1. Y$_2$Ga$_7$ in #164: r2SCAN reflectance at 450 nm 62 %, reflectance at 550 nm 65 %, reflectance at 633 nm 66 %, reflectance at 650 nm 66 %
2. CsNaWS$_4$ in #11: r2SCAN+rVV10 shifted to the HSE06 gap static refractive index n(0) 2.23, high-frequency dielectric constant 4.97, n at 589 nm 2.42, birefringence in the long-wavelength limit 0.017, birefringence at 589 nm 0.047, Abbe number 7.1